Computed values

When an In atom (bonded to 5 O and 1 H; to 6 O without the defect; 2.21 Å from the defect) at an O vacancy holding one H (charge +1; as H on metal; the missing O was bonded to 3 In and 1 Zn; nearest metals In at 2.1 Å, In at 2.3 Å, In at 2.4 Å, Zn at 2.4 Å and Zn at 3.0 Å) in non-crystalline InGaZnO₄ is calculated with LAK on r2SCAN geometries (remark: such values missed their lab check, which had only other elements; a learned potential made the glass), the C_Q (e²qQ/h) of ¹¹⁵In is 209 MHz.